{"compound": "tetragonal Mn2RhRu", "space_group": "P4/mmm, tetragonal", "method": "r²SCAN", "bulk modulus [GPa]": 196}
{"compound": "VNi14Sb", "space_group": "P4/mmm", "method": "r²SCAN", "net moment [μB/atom]": 0.36}
{"compound": "hexagonal AlCuMg3PdY3", "space_group": "P-6, hexagonal", "method": "r²SCAN", "shear modulus [GPa]": 26.7, "Young's modulus [GPa]": 70.4, "Poisson ratio": 0.32, "density [g/cm³]": 4.44, "hydrostatic bulk modulus [GPa]": 64.7, "universal anisotropy index": 1.5}
{"compound": "triclinic CaSb3", "space_group": "P-1, triclinic", "method": "r²SCAN+rVV10", "colour CIELAB (L*)": 79, "colour CIELAB (a*)": 0.00, "colour CIELAB (b*)": -2, "colour CIELAB (C*)": 2}
{"compound": "Y2Zn5Al", "space_group": "Cmcm", "method": "r²SCAN", "nearest neighbours (Zn–Al) [Å]": 2.49, "nearest neighbours (Zn–Zn) [Å]": 2.50, "nearest neighbours (Y–Zn) [Å]": 3.05}
{"compound": "hexagonal Pt3Y5", "space_group": "P63/mcm, hexagonal", "method": "r²SCAN", "states at the Fermi level per eV per atom of its element (Y 4d)": 1.06, "states at the Fermi level per eV per atom of its element (Pt 5d)": 0.14}
{"compound": "tetragonal Ag2AuSc", "space_group": "I-4m2, tetragonal", "method": "r²SCAN", "width of hyperbolic range [eV]": 0.00, "mean interband ε2 from 800 to 2500 nm": 34}
{"compound": "rhombohedral Ce(HCO2)3", "space_group": "R3m, rhombohedral", "method": "r²SCAN+U", "electron density of states mass [m_e]": 20, "effective density of conduction states at 300 K [per cm³]": 2.3e+21, "distance to the next conduction band of its spin [eV]": 0.01, "distance to the conduction bottom of the other spin [eV]": 0.63, "hole density of states mass [m_e]": 18, "effective density of valence states at 300 K [per cm³]": 1.9e+21}
{"compound": "Cs3(HPO4)(H2PO4)", "space_group": "Cm", "method": "r²SCAN", "volume [Å³/atom]": 16.4}
{"compound": "orthorhombic B4CY2", "space_group": "Immm, orthorhombic", "method": "r²SCAN", "field gradient Vzz (Y) [×10²¹ V/m²]": 4.94, "field gradient's asymmetry (Y)": 0.93, "field gradient Vzz (C) [×10²¹ V/m²]": -1.94, "field gradient's asymmetry (C)": 0.83}
{"compound": "monoclinic GaNaNpO5", "space_group": "C2/c, monoclinic", "method": "r²SCAN", "nearest neighbours (Ga–O) [Å]": 1.84, "nearest neighbours (Np–O) [Å]": 2.03, "nearest neighbours (Na–O) [Å]": 2.36}
{"compound": "SrLuAuSe3", "space_group": "P21/m", "method": "r²SCAN+rVV10", "mean Bader charge (Sr) [e]": 1.52, "mean Bader charge (Lu) [e]": 1.91, "mean Bader charge (Au) [e]": -0.19, "mean Bader charge (Se) [e]": -1.08}
{"compound": "tetragonal AgAu2CuMg2Sc2", "space_group": "P-4m2, tetragonal", "method": "r²SCAN", "states at the Fermi level [per eV per atom]": 0.52}
{"compound": "monoclinic Ag2Cl6HgNa2", "space_group": "C2/m, monoclinic", "method": "r²SCAN+rVV10", "energy above hull [meV/atom]": 19, "cohesive energy [eV/atom]": 2.80, "density [g/cm³]": 4.45, "formation energy with spin-orbit coupling [eV/atom]": -1.232}
{"compound": "C26H39Cl2N2O4Y", "space_group": "C2", "method": "r²SCAN+rVV10", "elastic constant (C46) [GPa]": -1.1}
{"compound": "orthorhombic Eu3Mn2CmO8", "space_group": "Amm2, orthorhombic", "method": "r²SCAN+U", "states at the Fermi level per eV per atom of its element (Eu 5d)": 0.019, "states at the Fermi level per eV per atom of its element (Eu 4f)": 3.87, "states at the Fermi level per eV per atom of its element (Mn 3d)": 0.097, "states at the Fermi level per eV per atom of its element (Cm 6d)": 0.012, "states at the Fermi level per eV per atom of its element (Cm 5f)": 0.013, "states at the Fermi level per eV per atom of its element (O 2p)": 0.061}